Calculated properties

At the HSE06 + Boltzmann transport with a constant mean free path level, C14 Laves phase Li₂Ca in P6₃/mmc (r2SCAN-relaxed structure) (remark: the same calculation in r2SCAN missed its lab check) shows a nH(295 K) from the magnitude of the mean Hall coefficient of 7.82 ×10²² cm⁻³ and a 295 K Hall mobility per nm of MFP of 0.627 cm2/V·s.
At the LAK + Boltzmann transport with a constant mean free path level, LaPd₂As₂ in I4/mmm (r2SCAN-relaxed structure) (remark: the same calculation in r2SCAN missed its lab check) shows a nH(295 K) from the magnitude of the mean Hall coefficient of 1.82 ×10²² cm⁻³ and a 295 K Hall mobility per nm of MFP of 1.79 cm2/V·s.
According to HSE06 + Boltzmann transport with a constant mean free path, MgAg₂Zn in Fm3̄m (r2SCAN-relaxed structure) (remark: the same calculation in r2SCAN missed its lab check) has a nH(295 K) from the magnitude of the mean Hall coefficient of 11.2 ×10²² cm⁻³ and a 295 K Hall mobility per nm of MFP of 0.634 cm2/V·s.
According to LAK + Boltzmann transport with a constant mean free path, Zr₅InPb₃ in P6₃/mcm (r2SCAN-relaxed structure) (remark: the same calculation in r2SCAN missed its lab check; so anisotropic that a polycrystal's value can lie far from the mean) has a nH(295 K) from the magnitude of the mean Hall coefficient of 1.78 ×10²² cm⁻³ and a 295 K Hall mobility per nm of MFP of 1.42 cm2/V·s.
According to LAK + Boltzmann transport with a constant mean free path, YPtSi in Pnma (at the r2SCAN equilibrium geometry, lattice constants ordered b < a < c) (remark: the same calculation in r2SCAN missed its lab check; so anisotropic that a polycrystal's value can lie far from the mean) has a nH(295 K) from the magnitude of the mean Hall coefficient of 3.00 ×10²² cm⁻³ and a 295 K Hall mobility per nm of MFP of 1.25 cm2/V·s.
At the r²SCAN+SOC + Boltzmann transport with a constant mean free path level, hafnium digermanide in Cmcm (after r2SCAN structural relaxation, unit cell with c < a < b) (remark: the same calculation in r2SCAN missed its lab check; so anisotropic that a polycrystal's value can lie far from the mean) shows a nH(295 K) from the magnitude of the mean Hall coefficient of 0.309 ×10²² cm⁻³ and a 295 K Hall mobility per nm of MFP of 8.58 cm2/V·s.
According to r²SCAN + Boltzmann transport with a constant mean free path, NaCl-type tin antimonide (r2SCAN-relaxed structure) (remark: this method missed its lab check; without dispersion, so weakly bound layers or chains may lie too far apart) has a nH(295 K) from the magnitude of the mean Hall coefficient of 5.02 ×10²² cm⁻³ and a 295 K Hall mobility per nm of MFP of 1.25 cm2/V·s.
According to r²SCAN + Boltzmann transport with a constant mean free path, LaRuGe in P4/nmm (r2SCAN-relaxed structure) (remark: this method missed its lab check) has a nH(295 K) from the magnitude of the mean Hall coefficient of 3.66 ×10²² cm⁻³ and a 295 K Hall mobility per nm of MFP of 1.06 cm2/V·s.
According to PBEsol + Boltzmann transport with a constant mean free path, D022 Al₃Hf (r2SCAN-relaxed structure) (remark: the same calculation in r2SCAN missed its lab check) has a nH(295 K) from the magnitude of the mean Hall coefficient of 2.61 ×10²² cm⁻³ and a 295 K Hall mobility per nm of MFP of 1.57 cm2/V·s.
According to r²SCAN+SOC + Boltzmann transport with a constant mean free path, dhcp La in P63/mmc (r2SCAN structure) (remark: the same calculation in r2SCAN missed its lab check; the structure isn't fully relaxed; the lattice has imaginary phonons at 295 K in one or more functionals) has a nH(295 K) from the magnitude of the mean Hall coefficient of 2.09 ×10²² cm⁻³ and a 295 K Hall mobility per nm of MFP of 2.31 cm2/V·s.
According to HSE06 + Boltzmann transport with a constant mean free path, AgMo₆Te₆ in C2/m (r2SCAN-relaxed structure, b < c < a) (remark: the same calculation in r2SCAN missed its lab check; without dispersion, so weakly bound layers or chains may lie too far apart; the mean Hall coefficient's sign depends on the scattering that is assumed; so anisotropic that a polycrystal's value can lie far from the mean) has a nH(295 K) from the magnitude of the mean Hall coefficient of 0.511 ×10²² cm⁻³ and a 295 K Hall mobility per nm of MFP of 1.63 cm2/V·s.
According to PBEsol + Boltzmann transport with a constant mean free path, LuNiSi2 in Cmcm (r2SCAN structure, axes a < c < b) (remark: the same calculation in r2SCAN missed its lab check) has a nH(295 K) from the magnitude of the mean Hall coefficient of 4.32 ×10²² cm⁻³ and a 295 K Hall mobility per nm of MFP of 1.05 cm2/V·s.
According to PBEsol + Boltzmann transport with a constant mean free path, Cs₄Au₇Sn₂ in R3̄m (r2SCAN-relaxed structure) (remark: the same calculation in r2SCAN missed its lab check) has a nH(295 K) from the magnitude of the mean Hall coefficient of 0.508 ×10²² cm⁻³ and a 295 K Hall mobility per nm of MFP of 2.47 cm2/V·s.
At the r²SCAN + Boltzmann transport with a constant mean free path level, La₅Cu₄P₄O₄Cl₂ in I4/mmm (r2SCAN-relaxed structure) (remark: this method missed its lab check; may not be converged; so anisotropic that a polycrystal's value can lie far from the mean; numerically unsure, as it hardly conducts in one direction) shows a nH(295 K) from the magnitude of the mean Hall coefficient of 0.121 ×10²² cm⁻³.
At the HSE06 + Boltzmann transport with a constant mean free path level, CaF2-type platinum dialuminide (r2SCAN-relaxed structure) (remark: the same calculation in r2SCAN missed its lab check) shows a nH(295 K) from the magnitude of the mean Hall coefficient of 12.0 ×10²² cm⁻³ and a 295 K Hall mobility per nm of MFP of 0.640 cm2/V·s.
According to r²SCAN+SOC + Boltzmann transport with a constant mean free path, NbIr in P4/mmm (r2SCAN-relaxed structure) (remark: the same calculation in r2SCAN missed its lab check; the lattice has imaginary phonons at 295 K in one or more functionals) has a nH(295 K) from the magnitude of the mean Hall coefficient of 7.76 ×10²² cm⁻³ and a 295 K Hall mobility per nm of MFP of 1.33 cm2/V·s.
At the r²SCAN + Boltzmann transport with a constant mean free path level, cuprostibite (dicopper antimonide) (r2SCAN-relaxed structure) (remark: this method missed its lab check) shows a nH(295 K) from the magnitude of the mean Hall coefficient of 5.10 ×10²² cm⁻³ and a 295 K Hall mobility per nm of MFP of 1.05 cm2/V·s.
At the PBEsol + Boltzmann transport with a constant mean free path level, Sc₂Au₂Sn in P4/mbm (r2SCAN-relaxed structure) (remark: the same calculation in r2SCAN missed its lab check; so anisotropic that a polycrystal's value can lie far from the mean) shows a nH(295 K) from the magnitude of the mean Hall coefficient of 5.77 ×10²² cm⁻³ and a 295 K Hall mobility per nm of MFP of 0.591 cm2/V·s.
At the LAK + Boltzmann transport with a constant mean free path level, D022 VNi₃ in I4/mmm (r2SCAN-relaxed structure) (remark: the same calculation in r2SCAN missed its lab check) shows a nH(295 K) from the magnitude of the mean Hall coefficient of 7.24 ×10²² cm⁻³ and a 295 K Hall mobility per nm of MFP of 0.696 cm2/V·s.
At the r²SCAN + Boltzmann transport with a constant mean free path level, HfCd in P4/nmm (r2SCAN-relaxed structure) (remark: this method missed its lab check) shows a nH(295 K) from the magnitude of the mean Hall coefficient of 1.89 ×10²² cm⁻³ and a 295 K Hall mobility per nm of MFP of 2.15 cm2/V·s.
At the r²SCAN + Boltzmann transport with a constant mean free path level, LaRu₃B₂ in P6/mmm (r2SCAN-relaxed structure) (remark: this method missed its lab check; the bands' parts of the mean Hall coefficient nearly cancel, so unequal scattering could change even its sign) shows a nH(295 K) from the magnitude of the mean Hall coefficient of 8.14 ×10²² cm⁻³ and a 295 K Hall mobility per nm of MFP of 0.722 cm2/V·s.
At the r²SCAN+SOC + Boltzmann transport with a constant mean free path level, Zr3Cu4Si4 in Immm (r2SCAN structure, axes a < b < c) (remark: the same calculation in r2SCAN missed its lab check) shows a nH(295 K) from the magnitude of the mean Hall coefficient of 2.33 ×10²² cm⁻³ and a 295 K Hall mobility per nm of MFP of 1.47 cm2/V·s.
At the PBEsol + Boltzmann transport with a constant mean free path level, HfAu₃ in Pmmn (r²SCAN geometry, a < c < b setting) (remark: the same calculation in r2SCAN missed its lab check; so anisotropic that a polycrystal's value can lie far from the mean) shows a nH(295 K) from the magnitude of the mean Hall coefficient of 46.7 ×10²² cm⁻³ and a 295 K Hall mobility per nm of MFP of 0.0940 cm2/V·s.
At the LAK + Boltzmann transport with a constant mean free path level, yttrium tritelluride in Cmcm (r²SCAN geometry, a < c < b setting) (remark: the same calculation in r2SCAN missed its lab check; without dispersion, so weakly bound layers or chains may lie too far apart; so anisotropic that a polycrystal's value can lie far from the mean; numerically unsure, as it hardly conducts in one direction) shows a nH(295 K) from the magnitude of the mean Hall coefficient of 1.77 ×10²² cm⁻³.